{"compound": "Ba2GaNbO6", "space_group": "Fm-3m, #225", "system": "ε_biax = -1.5% in the (111) plane", "method": "r²SCAN", "lowest zone-center optical phonon frequency (negative if imaginary) [cm-1]": 130.0, "orientationally averaged electronic relative permittivity ε_r,∞": 4.706, "static refractive index n(0) averaged over directions": 2.169, "optical anisotropy Δn (n_e − n_o)": 0.012}
{"compound": "AlMo4W3", "space_group": "Pmmm, #47", "method": "EAM (force field)", "lowest zone-center optical phonon frequency (negative if imaginary) [cm-1]": 91.08}
{"compound": "B19 PtTi", "space_group": "Pmma, #51", "system": "ε_biax = +1% in the (001) plane", "method": "PBEsol", "lowest zone-center optical phonon frequency (negative if imaginary) [cm-1]": 70.94}
{"compound": "Al3As4In3Sb2", "space_group": "P3m1, #156", "system": "P = 4 GPa", "method": "r²SCAN", "lowest zone-center optical phonon frequency (negative if imaginary) [cm-1]": 29.24}
{"compound": "AsBiO6Sr", "space_group": "P312, #149", "system": "ε_biax = -2.4% in the (0001) plane", "method": "PBEsol", "lowest zone-center optical phonon frequency (negative if imaginary) [cm-1]": 101.8}
{"compound": "Co2In3Nb3", "space_group": "P-62m, #189", "method": "PBEsol", "lowest zone-center optical phonon frequency (negative if imaginary) [cm-1]": 94.75}
{"compound": "CaCuLaNi", "space_group": "Amm2, #38", "method": "PET-OMAD-S (machine-learned potential)", "remark": "doubtful: it relaxed to a cell whose proportions differ from the given one's by over 8%", "lowest zone-center optical phonon frequency (negative if imaginary) [cm-1]": 100.5}
{"compound": "MoNbPd4", "space_group": "Pmmm, #47", "method": "PET-OMAD-S (machine-learned potential)", "lowest zone-center optical phonon frequency (negative if imaginary) [cm-1]": 88.12}